Simulation summary

r²SCAN+rVV10 gives LaAuS2 [P21/m, #11] an electron density-of-states effective mass of 0.49 mₑ, an electron effective density of states (Nc) at 300 K of 8.5e+18 cm⁻³, a splitting between the lowest and second-lowest conduction bands of 0.78 eV, a hole effective mass m_h* of 0.63 mₑ, a density-of-states mass m_d* for holes of 2.1 mₑ and an effective DOS N_v (T = 300 K) of 7.4e+19 cm⁻³.
r²SCAN+rVV10 predicts that BaS6 [Pbca, #61] has an electron density-of-states effective mass of 1.1 mₑ, an electron effective density of states (Nc) at 300 K of 3.1e+19 cm⁻³, a splitting between the lowest and second-lowest conduction bands of 0.00 eV, a hole effective mass m_h* of 3.1 mₑ, a density-of-states mass m_d* for holes of 5.3 mₑ and an effective DOS N_v (T = 300 K) of 3.1e+20 cm⁻³.
r²SCAN+U gives Na2CaMnF6 [R3, #146] an electron density-of-states effective mass of 0.36 mₑ, an electron effective density of states (Nc) at 300 K of 5.5e+18 cm⁻³, a splitting between the lowest CB and the next like-spin CB of 3.20 eV, an energy separation to the opposite-spin conduction band minimum of 0.38 eV, a hole effective mass m_h* of 27 mₑ and a density-of-states mass m_d* for holes of 23 mₑ.
r²SCAN+rVV10 predicts that Rb4Pa3US12 [Im-3m] has an electron density-of-states effective mass of 7.4 mₑ, an electron effective density of states (Nc) at 300 K of 5.1e+20 cm⁻³, a splitting between the lowest CB and the next like-spin CB of 0.00 eV, a hole effective mass m_h* of 0.65 mₑ, a density-of-states mass m_d* for holes of 3.2 mₑ and an effective DOS N_v (T = 300 K) of 1.5e+20 cm⁻³.
r2SCAN meta-GGA predicts that BaCuSi2As3 [Pnma, #62] has an electron density-of-states effective mass of 0.32 mₑ, an electron effective density of states (Nc) at 300 K of 4.5e+18 cm⁻³, a splitting between the lowest and second-lowest conduction bands of 0.31 eV, a hole effective mass m_h* of 0.83 mₑ, a density-of-states mass m_d* for holes of 2.7 mₑ and an effective DOS N_v (T = 300 K) of 1.1e+20 cm⁻³.
r²SCAN+rVV10 gives CsAgBrF [P63mc, #186] an electron density-of-states effective mass of 0.39 mₑ, an electron effective density of states (Nc) at 300 K of 6.2e+18 cm⁻³, a splitting between the lowest and second-lowest conduction bands of 0.36 eV, a hole effective mass m_h* of 1.4 mₑ, a density-of-states mass m_d* for holes of 3.6 mₑ and an effective DOS N_v (T = 300 K) of 1.7e+20 cm⁻³.
r2SCAN meta-GGA gives Cu2HgCl4 [P-42m, #111] an electron density-of-states effective mass of 0.34 mₑ, an electron effective density of states (Nc) at 300 K of 4.9e+18 cm⁻³, a splitting between the lowest and second-lowest conduction bands of 3.56 eV, a hole effective mass m_h* of 2.9 mₑ, a density-of-states mass m_d* for holes of 5.1 mₑ and an effective DOS N_v (T = 300 K) of 2.9e+20 cm⁻³.
r²SCAN+U gives CrP3O9 [C2/c] an electron density-of-states effective mass of 13 mₑ, an electron effective density of states (Nc) at 300 K of 1.1e+21 cm⁻³, a splitting between the lowest CB and the next like-spin CB of 0.00 eV, a hole effective mass m_h* of 17 mₑ, a density-of-states mass m_d* for holes of 8.0 mₑ and an effective DOS N_v (T = 300 K) of 5.7e+20 cm⁻³.
r²SCAN+U gives KCeCu2Cl8 [P-1, #2] an electron density-of-states effective mass of 6.0 mₑ, an electron effective density of states (Nc) at 300 K of 3.7e+20 cm⁻³, a splitting between the lowest CB and the next like-spin CB of 0.12 eV, a hole effective mass m_h* of 7.7 mₑ, a density-of-states mass m_d* for holes of 6.0 mₑ and an effective DOS N_v (T = 300 K) of 3.7e+20 cm⁻³.
r2SCAN meta-GGA predicts that Rb6Ge2O7 [P21/c, #14] has an electron density-of-states effective mass of 0.41 mₑ, an electron effective density of states (Nc) at 300 K of 6.6e+18 cm⁻³, a splitting between the lowest and second-lowest conduction bands of 1.65 eV, a hole effective mass m_h* of 5.6 mₑ, a density-of-states mass m_d* for holes of 4.9 mₑ and an effective DOS N_v (T = 300 K) of 2.7e+20 cm⁻³.
r2SCAN meta-GGA predicts that AuIn5S8 [F-43m] has an electron density-of-states effective mass of 0.10 mₑ, an electron effective density of states (Nc) at 300 K of 8.4e+17 cm⁻³, a splitting between the lowest and second-lowest conduction bands of 1.28 eV, a hole effective mass m_h* of 1.4 mₑ, a density-of-states mass m_d* for holes of 8.5 mₑ and an effective DOS N_v (T = 300 K) of 6.2e+20 cm⁻³.
r2SCAN meta-GGA predicts that Ba2TeO5 [C2, #5] has an electron density-of-states effective mass of 0.60 mₑ, an electron effective density of states (Nc) at 300 K of 1.2e+19 cm⁻³, a splitting between the lowest and second-lowest conduction bands of 2.05 eV, a hole effective mass m_h* of 3.9 mₑ, a density-of-states mass m_d* for holes of 9.3 mₑ and an effective DOS N_v (T = 300 K) of 7.1e+20 cm⁻³.